DFT results

Q: What does RPBE//rev-vdW-DF2 give for CH3 adsorbed on Al-terminated γ-TiAl(110) precovered with 15.3 Al per nm² (1.37 nm² cell) (remark: the same calculation in rev-vdW-DF2 missed its lab check on clean surfaces)?
A: The adsorption energy, with more negative values meaning stronger binding is -2.33 eV and the weakening of adsorption relative to the clean surface (positive if weaker) is -0.76 eV.

Q: What does RPBE//rev-vdW-DF2 give for NHNH adsorbed on Rh(100) (remark: the same calculation in rev-vdW-DF2 missed its lab check)?
A: The adsorption energy, with more negative values meaning stronger binding is -2.11 eV and the formation energy w.r.t. NH₃(g) + H₂(g) is 1.14 eV.